FeS (space group P4/nmm, tetragonal), (001) biaxial strain, ε_∥ = +1.6%, ε_⊥ = 0
functional: PBE+D3(BJ)
remark: without LO-TO splitting
highest Γ-point phonon frequency: 405 cm^-1

CoNiSi4 (space group P4/mmm, tetragonal), +1% (001) biaxial strain
functional: PBE
atomic volume: 13.2 Å³/atom

Li4Br3Cl (space group Pm-3m)
functional: PBE
conduction-band effective mass: 0.38 m₀

RuFe2Pt (space group P4/mmm, tetragonal), +0.8% uniaxial strain parallel to [110]
functional: PBEsol
unit cell dimension a: 3.842 Å
length of lattice vector c: 3.469 Å
mass density: 13.23 g/cm³
mean nearest-neighbour distance: 2.588 Å
minimum distance from Ru to its nearest neighbors: 2.588 Å
longest Ru–neighbour distance in the first coordination sphere: 2.725 Å

ordered Mg0.25Zn0.75O (space group P3m1, trigonal), -0.5% (0001) biaxial strain
functional: PET-OMat-S (machine-learned potential)
atomic volume: 12.3 Å³/atom

CoBi2GeO6 (space group R3, rhombohedral)
functional: LDA
atomic volume: 11.5 Å³/atom

ScHf2Nb (space group Pmm2, orthorhombic), -2% (001) biaxial strain
functional: PBEsol
density of states within about 0.2 eV of the Fermi energy: 1.005 states/eV per atom
mean Fermi velocity ⟨v_F⟩: 2.771 10⁵ m/s
strain energy per atom: 9.865 meV per atom
average in-plane normal stress (+ tensile, − compressive): -3.794 GPa

MgZn3GeO6 (space group R3m, rhombohedral), cell parameters taken from MgZn3SnO6
functional: RPBE
computed bandgap energy: 0.25 eV

BeO (space group Fm-3m, cubic)
functional: PBEsol+D3(BJ)
computed smallest direct gap: 8.863 eV
observed: BeO (P63mc): band gap 10.6 eV

ScInAl2O6 (space group R3, rhombohedral), -1% (11-20) biaxial strain
functional: HSE06
computed smallest direct gap: 5.263 eV

CdZnNbVO7 (space group P1)
functional: PBEsol
conduction-band effective mass: 1.77 m₀

Ti2IrNiSi2 (space group P2_1/m, monoclinic)
functional: LDA
remark: doubtful: the average over energy may be far from the value at the Fermi level itself, and can even change the other way
density of states within about 0.4 eV of the Fermi energy: 0.678 states/eV per atom